{"compound": "the N-terminated rock-salt TaN(111) / Si-terminated fluorite CoSi2(111) junction", "system": "listed from the bottom up, matched at 13:9 surface cells, strained by up to 0.3%, each crystal's close-packed rows turned from the last one's by 14°", "method": "r²SCAN", "remark": "an idealized interface; a layer is distorted or partly rebuilt", "interlayer spacing (between the lower TaN and the upper CoSi2) [Å]": 2.69, "shortest N-Si distance (between the lower TaN and the upper CoSi2) [Å]": 2.93, "shortest N-Co distance (between the lower TaN and the upper CoSi2) [Å]": 3.26, "shortest Ta-Si distance (between the lower TaN and the upper CoSi2) [Å]": 2.52, "shortest Ta-Co distance (between the lower TaN and the upper CoSi2) [Å]": 2.59}